DFT results

* Co diffusion along the Σ7 (0001) twist grain boundary in hcp Ru: RPBE (remark: the same calculation in r2SCAN missed its lab check) energy of the segregated solute minus that at its most stable site in bulk Ru -0.21 eV